Computed values

Formula & Symmetry & System & Functional & N(E) within ~0.2 eV of E$_F$ [states/eV per atom] \\
\hline
Sc$_3$Mo$_4$ (100) & I4/mmm, #139 & 7.9 Å thick film & AM05 & 1.511 \\
LaAu$_2$GaSn & P4/nmm, #129 & - & HSE & 0.298 \\